{"compound": "wurtzite AlN", "space_group": "P63mc", "system": "interstitial N, charge -1, Cs symmetry, local vibrational mode: the only one, an asymmetric N-N-Al stretch", "method": "r2SCAN meta-GGA", "harmonic ¹⁴N → ¹⁵N isotope shift for the defect N atom [cm^-1]": -20.1, "change in harmonic vibrational wavenumber when one ¹⁴N lying 1.51 Å from the defect's nitrogen is replaced by ¹⁵N [cm^-1]": -13.2}
{"compound": "wurtzite GaN", "space_group": "P63mc", "system": "Cd on Ga's site next to Si on Ga's site, charge 0, C1 symmetry, local vibrational mode: the 4th highest of 10 found about its light atoms, mainly a stretch of N-Si", "method": "r2SCAN meta-GGA", "remark": "the defect has a further local mode, which wasn't calculated; may lie within the host's longitudinal optical band", "isotopic shift Δν in the harmonic approximation (³⁰Si relative to ²⁸Si at the Si atom of the defect) [cm^-1]": -3.5, "Δω_harm (¹⁴N → ¹⁵N at an N site 1.79 Å from the defect Si) [cm^-1]": -9.9}
{"compound": "4H-SiC", "system": "nitrogen–phosphorus defect pair (N_i–P_Si), 4H polytype, charge +1, C1 symmetry, local vibrational mode: the 4th highest of 4, in a phonon gap", "method": "r2SCAN meta-GGA", "remark": "its lab check passed, but had no case like this", "harmonic ¹⁴N → ¹⁵N isotope shift for the defect N atom [cm^-1]": -3.6}
{"compound": "rhombohedral LaAlO3", "system": "hydrogen–magnesium defect pair (H_i–Mg_Al), charge 0, C1 symmetry, local vibrational mode: the 4th highest of 4, mostly of atoms other than the defect's H and Mg", "method": "r2SCAN meta-GGA", "remark": "its lab check passed, but had no case like this; may depend on the cell's size and k-points; may lie within the host's longitudinal optical band", "²⁴Mg → ²⁶Mg isotope shift of the harmonic frequency (defect Mg atom substituted) [cm^-1]": -1.0}
{"compound": "hexagonal La2O3", "space_group": "P-3m1, #164", "system": "nitrogen–aluminum defect pair (N_O–Al_La), charge +4, at a 4-fold site of O, C1 symmetry, local vibrational mode: the 3rd highest of 6, mainly a stretch of O-Al", "method": "r2SCAN meta-GGA", "remark": "its lab check passed, but had no case like this", "change in harmonic vibrational frequency on ¹⁸O labelling of one ¹⁶O lying 1.75 Å from the Al of the defect [cm^-1]": -16.0}
{"compound": "zinc-blende BAs", "system": "carbon–carbon defect pair (C_As–C_As), charge 0, Cs symmetry, local vibrational mode: the 10th highest of 12 found about its light atoms, in a phonon gap", "method": "r2SCAN meta-GGA", "remark": "its lab check passed, but had no case like this; the structure may be metastable in r2SCAN; a nearby empty level may soften the modes too much; further local modes may be missing", "¹²C→¹³C isotope shift of the harmonic frequency with both defect C atoms substituted [cm^-1]": -7.2}
{"compound": "ferroelectric orthorhombic HfO2", "system": "hydrogen–magnesium defect pair (H_i–Mg_Hf), charge -1, C1 symmetry, local vibrational mode: the highest of 2, mainly a stretch of O-H", "method": "r2SCAN meta-GGA", "harmonic frequency shift on replacing the defect's hydrogen with deuterium [cm^-1]": -995.6, "harmonic isotopic frequency ratio ω_H/ω_D (D substituted for the H atom of the defect)": 1.376, "change in harmonic vibrational frequency on ¹⁸O labelling of one ¹⁶O lying 0.97 Å from the H of the defect [cm^-1]": -11.3}
{"compound": "cubic Y2O3", "system": "silicon–fluorine defect pair (Si_Y–F_O), charge -1, C1 symmetry, local vibrational mode: the highest of 2, mainly a stretch of O-Si", "method": "r2SCAN meta-GGA", "remark": "its lab check passed, but had no case like this", "isotopic shift Δν in the harmonic approximation (³⁰Si relative to ²⁸Si at the Si atom of the defect) [cm^-1]": -7.2, "change in harmonic vibrational frequency on ¹⁸O labelling of one ¹⁶O lying 1.71 Å from the Si of the defect [cm^-1]": -23.8}
{"compound": "2H-MoS2", "space_group": "P63/mmc, #194", "system": "rhenium–carbon defect pair (Re_Mo–C_S), 2H polytype, at the measured lattice, charge -1, Cs symmetry, local vibrational mode: the 3rd highest of 3", "method": "r2SCAN meta-GGA", "¹²C→¹³C isotope shift of the harmonic frequency for the defect's C atom [cm^-1]": -20.6}
{"compound": "C", "space_group": "Fd-3m, #227", "system": "carbon–germanium defect pair (C_i–Ge_C), charge +1, C1 but nearly Cs symmetry, local vibrational mode: the 2nd highest of 3 found about its light atoms", "method": "r2SCAN meta-GGA", "¹²C→¹³C isotope shift of the harmonic frequency for the defect's C atom [cm^-1]": -30.2, "¹²C→¹³C isotope shift of the harmonic frequency for one C atom 1.35 Å from the defect's C [cm^-1]": -18.0}
{"compound": "cubic In2O3", "system": "titanium–silicon defect pair (Ti_In–Si_In), charge +2, C1 symmetry, local vibrational mode: the 5th highest of 5 found about its light atoms", "method": "r2SCAN meta-GGA", "remark": "its lab check passed, but had no case like this", "isotopic shift Δν in the harmonic approximation (³⁰Si relative to ²⁸Si at the Si atom of the defect) [cm^-1]": -2.7, "¹⁶O → ¹⁸O isotope shift of the harmonic frequency for a nearby O atom [cm^-1]": -14.0}
{"compound": "monoclinic ZrO2", "space_group": "P21/c", "system": "C on O's site next to Ga on Zr's site, charge +1, at a 3-fold site of O, C1 symmetry, local vibrational mode: the highest of 2", "method": "r2SCAN meta-GGA", "remark": "its lab check passed, but had no case like this; the structure may be metastable in r2SCAN", "¹²C→¹³C isotope shift of the harmonic frequency for the defect's C atom [cm^-1]": -26.3}
{"compound": "wurtzite ZnO", "space_group": "P63mc", "system": "N on O's site next to Si on Zn's site, charge +1, Cs symmetry, local vibrational mode: the 7th highest of 10, in a phonon gap", "method": "r2SCAN meta-GGA", "remark": "its lab check passed, but had no case like this", "isotopic shift Δν in the harmonic approximation (³⁰Si relative to ²⁸Si at the Si atom of the defect) [cm^-1]": -0.6, "harmonic ¹⁴N → ¹⁵N isotope shift for the defect N atom [cm^-1]": -1.0}
{"compound": "zinc-blende InP", "space_group": "F-43m, #216", "system": "silicon–oxygen defect pair (Si_In–O_P), charge +2, Cs symmetry, local vibrational mode: the 6th highest of 7 found about its light atoms, in a phonon gap", "method": "r2SCAN meta-GGA", "remark": "its lab check passed, but had no case like this; the defect has a further local mode, which wasn't calculated", "isotopic shift in harmonic frequency when the defect's ¹⁶O is replaced by ¹⁸O [cm^-1]": -3.6, "isotopic shift Δν in the harmonic approximation (³⁰Si relative to ²⁸Si at the Si atom of the defect) [cm^-1]": -0.8}
{"compound": "zinc-blende AlAs", "system": "vacancy–oxygen defect pair (V_Al–O_As), charge 0, C3v symmetry, local vibrational mode: the 4th highest of 5, in a phonon gap", "method": "r2SCAN meta-GGA", "remark": "its lab check passed, but had no case like this; the ground state's spin is unsure", "isotopic shift in harmonic frequency when the defect's ¹⁶O is replaced by ¹⁸O [cm^-1]": -8.6}
{"compound": "zinc-blende GaP", "system": "hydrogen–silicon defect pair (H_i–Si_Ga), charge 0, C3v symmetry, local vibrational mode: the highest of 4, mainly a stretch of Si-H", "method": "r2SCAN meta-GGA", "harmonic frequency shift on replacing the defect's hydrogen with deuterium [cm^-1]": -518.0, "harmonic isotopic frequency ratio ω_H/ω_D (D substituted for the H atom of the defect)": 1.396, "isotopic shift Δν in the harmonic approximation (³⁰Si relative to ²⁸Si at the Si atom of the defect) [cm^-1]": -1.5}
{"compound": "cubic GaAs", "system": "vacancy–carbon defect pair (V_As–C_As), charge 0, C1 symmetry, local vibrational mode: the 2nd highest of 3", "method": "r2SCAN meta-GGA", "¹²C→¹³C isotope shift of the harmonic frequency for the defect's C atom [cm^-1]": -20.8}
{"compound": "diamond-cubic Ge", "system": "silicon–boron defect pair (Si_Ge–B_Ge), at the measured lattice, charge -1, C3v symmetry, local vibrational mode: the 3rd highest of 4, 2-fold degenerate", "method": "r2SCAN meta-GGA", "isotopic shift Δν in the harmonic approximation (³⁰Si relative to ²⁸Si at the Si atom of the defect) [cm^-1]": -9.3}
{"compound": "alpha-quartz GeO2", "space_group": "P3121, #152", "system": "hydrogen–vacancy defect pair (H_i–V_Ge), charge -1, C1 symmetry, local vibrational mode: the 3rd highest of 5, mostly of atoms other than the defect's H and O, in a phonon gap", "method": "r2SCAN meta-GGA", "remark": "its lab check passed, but had no case like this", "change in harmonic vibrational frequency on ¹⁸O labelling of one ¹⁶O lying 1.02 Å from the H of the defect [cm^-1]": -34.1}